DFT results

We ran r2SCAN on BaCo$_{2}$Ga$_{9}$ (space group No. 191) and found that its colour parameter L* is 83, its CIELAB red-green coordinate a* is 0.00, its CIELAB yellow-blue coordinate b* is 4 and its metric chroma C*$_{ab}$ is 4. When CuGa$_{4}$Al (space group No. 140) is calculated with r2SCAN, the colour parameter L* is 93, the CIELAB red-green coordinate a* is 0.00, the CIELAB yellow-blue coordinate b* is -1 and the metric chroma C*$_{ab}$ is 1. We ran r2SCAN on PtGaAl (space group No. 216) and found that its colour parameter L* is 93, its CIELAB red-green coordinate a* is -8, its CIELAB yellow-blue coordinate b* is 27 and its metric chroma C*$_{ab}$ is 28. We ran r2SCAN on Y$_{3}$IrAg$_{2}$In$_{3}$ (space group No. 189) and found that its colour parameter L* is 78, its CIELAB red-green coordinate a* is -4, its CIELAB yellow-blue coordinate b* is 8 and its metric chroma C*$_{ab}$ is 9. We ran r2SCAN on ErHg$_{2}$ (space group No. 191) and found that its colour parameter L* is 78, its CIELAB red-green coordinate a* is 2, its CIELAB yellow-blue coordinate b* is 7 and its metric chroma C*$_{ab}$ is 7. When Au$_{4}$Bi$_{3}$Sb (space group No. 221) is calculated with r²SCAN+rVV10, the colour parameter L* is 92, the CIELAB red-green coordinate a* is -2, the CIELAB yellow-blue coordinate b* is -3 and the metric chroma C*$_{ab}$ is 3. When La$_{2}$Pd$_{4}$ZnSi$_{3}$ (space group No. 115) is calculated with r2SCAN, the colour parameter L* is 76, the CIELAB red-green coordinate a* is 0.00, the CIELAB yellow-blue coordinate b* is 7 and the metric chroma C*$_{ab}$ is 7. When LaNiPO (space group P4/nmm) is calculated with r2SCAN, the colour parameter L* is 59, the CIELAB red-green coordinate a* is 3, the CIELAB yellow-blue coordinate b* is -2 and the metric chroma C*$_{ab}$ is 4. When LaY$_{2}$Mg$_{3}$Pt$_{3}$ (space group No. 38) is calculated with r2SCAN, the colour parameter L* is 81, the CIELAB red-green coordinate a* is -4, the CIELAB yellow-blue coordinate b* is 10 and the metric chroma C*$_{ab}$ is 11. When Zr$_{4}$GaAlC$_{2}$ (space group No. 187) is calculated with r2SCAN, the colour parameter L* is 72, the CIELAB red-green coordinate a* is 4, the CIELAB yellow-blue coordinate b* is -2 and the metric chroma C*$_{ab}$ is 5. We ran r2SCAN on ScHfRuIr (space group No. 216) and found that its colour parameter L* is 74, its CIELAB red-green coordinate a* is 2, its CIELAB yellow-blue coordinate b* is 7 and its metric chroma C*$_{ab}$ is 7. When CaRh$_{2}$Si (space group No. 194) is calculated with r2SCAN, the colour parameter L* is 83, the CIELAB red-green coordinate a* is -3, the CIELAB yellow-blue coordinate b* is 4 and the metric chroma C*$_{ab}$ is 5. When NiPt$_{3}$Al$_{4}$ (space group No. 146) is calculated with r2SCAN, the colour parameter L* is 73, the CIELAB red-green coordinate a* is 3, the CIELAB yellow-blue coordinate b* is -4 and the metric chroma C*$_{ab}$ is 5. When NiIn$_{3}$ (space group No. 63) is calculated with r2SCAN, the colour parameter L* is 86, the CIELAB red-green coordinate a* is 2, the CIELAB yellow-blue coordinate b* is 1 and the metric chroma C*$_{ab}$ is 2. When Pd$_{3}$Be (space group No. 63) is calculated with r2SCAN, the colour parameter L* is 83, the CIELAB red-green coordinate a* is -1, the CIELAB yellow-blue coordinate b* is 3 and the metric chroma C*$_{ab}$ is 3. When Mg2Ir3Sn (space group R-3m) is calculated with r2SCAN, the colour parameter L* is 82, the CIELAB red-green coordinate a* is -1, the CIELAB yellow-blue coordinate b* is 2 and the metric chroma C*$_{ab}$ is 3. When ScMnPd$_{2}$ (space group No. 225) is calculated with r2SCAN, the colour parameter L* is 65, the CIELAB red-green coordinate a* is 3, the CIELAB yellow-blue coordinate b* is -1 and the metric chroma C*$_{ab}$ is 3. We ran r2SCAN on Ti$_{3}$Ta$_{2}$B$_{6}$ (space group No. 65) and found that its colour parameter L* is 76, its CIELAB red-green coordinate a* is 2, its CIELAB yellow-blue coordinate b* is 4 and its metric chroma C*$_{ab}$ is 5. We ran r2SCAN on Y$_{6}$InGa$_{2}$ (space group No. 71) and found that its colour parameter L* is 76, its CIELAB red-green coordinate a* is 2, its CIELAB yellow-blue coordinate b* is 5 and its metric chroma C*$_{ab}$ is 6. We ran r2SCAN on Mg$_{2}$AlB$_{6}$ (space group No. 55) and found that its colour parameter L* is 81, its CIELAB red-green coordinate a* is -8, its CIELAB yellow-blue coordinate b* is 27 and its metric chroma C*$_{ab}$ is 29. When CaCu$_{3}$Ga$_{2}$ (space group No. 191) is calculated with r2SCAN, the colour parameter L* is 79, the CIELAB red-green coordinate a* is 2, the CIELAB yellow-blue coordinate b* is 0.00 and the metric chroma C*$_{ab}$ is 2. We ran r2SCAN on Ti$_{2}$VGa (space group No. 123) and found that its colour parameter L* is 77, its CIELAB red-green coordinate a* is 3, its CIELAB yellow-blue coordinate b* is -3 and its metric chroma C*$_{ab}$ is 4. When La$_{2}$PdAl$_{3}$ (space group No. 166) is calculated with r2SCAN, the colour parameter L* is 83, the CIELAB red-green coordinate a* is 0.00, the CIELAB yellow-blue coordinate b* is 1 and the metric chroma C*$_{ab}$ is 1. When Sc$_{2}$MgAg$_{2}$Au$_{2}$In (space group No. 115) is calculated with r2SCAN, the colour parameter L* is 74, the CIELAB red-green coordinate a* is 6, the CIELAB yellow-blue coordinate b* is 7 and the metric chroma C*$_{ab}$ is 9.